DFT results

[HSE12s] MgAg₂MnO₄ in P2/m, No. 10, (001) in-plane biaxial strain of -2.25%: largest single-site spin moment (m_max) = 3.106 Bohr magnetons